According to DFT-PBEsol, Al-substituted rutile TiO₂ (16-f.u. supercell, 2 Al_Ti, 1 oxygen vacancy) (lowest arrangement found, (110) film strained 50% of the way to the lattice of MoO2, space group Cm, the ideal rutile cell's axes a ≤ b, single domain at 0 K and fixed strain) (remark: the same calculation in r2SCAN+rVV10 missed its lab check; the rutile cell can't hold a distortion that may lower it; for one orientation of the dopants; the cell is polar, so this may be a frozen ferroelectric's response; undoped rutile TiO2 comes out much too soft) has an average static dielectric constant of 145, a static dielectric constant εs normal to the film plane of 73.3, a static relative permittivity along the a axis of 135, a static dielectric constant along b of 135 and a static εr along c of 164. According to hybrid DFT (HSE06), monoclinic (P21/c) ZrO₂ with La on 12.5% of cation sites and F on 6.25% of anion sites (zero stress, one Zr₂₈La₄O₆₀F₄ special quasirandom structure (SQS)) has a mean static dielectric constant at fixed strain of 20.5, a smallest eigenvalue of the static εr tensor at zero strain change of 18.5, an intermediate principal static dielectric constant (strain-clamped) of 20.2 and a maximum principal static dielectric constant, strain-clamped of 22.7. According to DFT-PBEsol, (Ga, Ta) co-doped monoclinic Hf₀.₅Zr₀.₅O₂ (P21/c) with 3.12% Ga and 3.12% Ta on the cation sites (zero stress, one Hf₁₅Zr₁₅GaTaO₆₄ special quasirandom structure (SQS)) has a mean static dielectric constant at fixed strain of 19.8, a smallest eigenvalue of the static εr tensor at zero strain change of 16.3, an intermediate principal static dielectric constant (strain-clamped) of 20.5 and a maximum principal static dielectric constant, strain-clamped of 22.5. According to DFT (r2SCAN), O-deficient, Ba-doped monoclinic Hf₀.₅Zr₀.₅O₂ (P21/c), 3.12% of cation sites holding Ba and 1.56% of O sites empty for charge neutrality (0% biaxial strain relative to the polar phase's (111) plane, lowest-energy orientation for this phase, one Zr₁₆Hf₁₅BaO₆₃ SQS cell) (remark: not checked against measurements; linear only in small fields) has a mean static dielectric constant at fixed strain of 25.7, a clamped out-of-plane static permittivity, long axis ≈55° and twofold axis ≈55° from the film normal, normal within its acute angle of 24.3, a smallest eigenvalue of the static εr tensor at zero strain change of 17.4, an intermediate principal static dielectric constant (strain-clamped) of 24.9 and a maximum principal static dielectric constant, strain-clamped of 34.8.